{"compound": "monoclinic HfO2", "space_group": "P21/c", "system": "Si on Hf's site, charge +1, spin 1/2, about C1 symmetry, nucleus: Hf with 7 O at 2.03 to 2.27 Å, 2.15 Å from the atom with the most spin", "method": "DFT-HSE06", "remark": "the isotropic part lacks core polarization", "A_iso(¹⁷⁷Hf) [MHz]": -8.14, "b(¹⁷⁷Hf) in A∥ = a + 2b [MHz]": 0.69}